Calculated properties

According to PBE, ordered Ta1.5Nb0.5CrN3 (Pm) (in the ferromagnetic phase) has a ΔHf of -0.79 eV atom⁻¹.
According to PBEsol, W6RhPt (P4/mmm) has a ΔHf of 0.05 eV atom⁻¹.
According to MACE-MPA-0 (machine-learned potential), ordered Mg0.25Zn0.75Te (Cm) has a ΔHf of -0.59 eV atom⁻¹.
According to PBE, Pd2BiSb (P-6m2) has a ΔHf of -0.35 eV atom⁻¹.
At the SevenNet-l3i5 (machine-learned potential) level, RbMg2BO3F2 (R32) shows a ΔHf of -2.81 eV atom⁻¹.
According to r²SCAN+D3(BJ), InAl2B3N6 (P-6m2) (remark: doubtful) has a ΔHf of 0.22 eV atom⁻¹.
According to PBE, Sr3TiMoO7 (I4mm) has a ΔHf of -2.78 eV atom⁻¹.
According to PET-OMat-S (machine-learned potential), ZrNbTa2Si4 (Pmmm) has a ΔHf of -0.31 eV atom⁻¹.
At the LDA level, MoFeB (Fmmm) (remark: doubtful: it includes the strain energy of another functional's geometry) shows a ΔHf of -0.21 eV atom⁻¹.
According to SevenNet-0 (machine-learned potential), Ba2MnReSb4 (I-4m2) has a ΔHf of -0.37 eV atom⁻¹.
At the PBE+U level, Eu4CoSn12 (Im-3m) shows a ΔHf of -0.38 eV atom⁻¹.
At the r2SCAN level, K2Sr8Si3S5 (Fmm2) shows a ΔHf of -1.17 eV atom⁻¹.